Computed values

cubic Cu3Pd intermetallic (Pm-3m, #221), (001) antiphase boundary, with a shift of 1/2[110]
functional: LDA on r2SCAN geometries
remark: the same calculation in r2SCAN missed its lab check
fault energy per unit area: -43.0 mJ/m²

hexagonal Cd (P63/mmc, #194), CTB on (10-11), after sliding sideways from the ideal structure
functional: PBEsol on r2SCAN geometries
remark: not checked against measurements; the crystal is soft or unstable, so it depends on the cell's height
fault energy per unit area: 121 mJ/m²